First-principles data

Within r2SCAN meta-GGA, GaAlN2 (Pmmn) (-2% biaxial strain in the (100) plane) is found to have a longest distance from N to its first shell of neighbours of 2.102 Å and a strain normal to the (100) plane of 0.781 %.

Sn7C (Pmm2) (-0.75% uniaxial strain along [001]) was studied in DFT (PBEsol), where its lowest optical phonon at the zone centre (negative if imaginary) equals 31.29 cm⁻¹.

Within r2SCAN0, ordered In0.5Al0.5Sb (P3m1) (-2.25% biaxial strain in the (0001) plane) is found to have a computed band gap of 1.91 eV.

Within DFT (PBEsol), B5N2PAs2 (Cm) (remark: without LO-TO splitting) is found to have a top optical phonon of 906 cm⁻¹.